compound, symmetry, system, method, result
cubic Pt4LaBa, #216, -, r2SCAN, ΔEf -0.98 eV/atom
tetragonal CoLuSi, #129, -, HSE06, cell volume per atom 16.4 Å³ per atom
tetragonal Ni2Pt2Co, #107, -, HSE06, calculated band-gap energy 0.00 eV
monoclinic Sr6S5Se, #12, biaxially strained by +0.75% in the (001) plane, DSH, calculated lowest direct band-gap energy E_dir 4.702 eV
monoclinic ordered GaP0.5Sb0.5, #12, -, r2SCAN, average DOS within approximately ±0.2 eV of the Fermi level 0.396 states/eV per atom; Fermi-surface average of vF 9.397 10⁵ m/s
Ca2WS5, C2, -, PBEsol, bulk modulus 30 GPa
tetragonal In5YMg2O2, #139, -, MACE-MPA-0 (machine-learned potential), ΔEf -0.60 eV/atom
Li3Lu2ScPt3Si3, Imm2, -, HSE06, calculated lowest direct band-gap energy E_dir 1.555 eV